DFT results

1. Mg$_4$Ge$_2$SnSiN$_8$ (P1, #1): DFT (LDA) enthalpy of mixing ΔH$_{mix}$ from the Pc end members Mg$_2$GeSiN$_4$ and Mg$_2$GeSnN$_4$ 18.25 meV/atom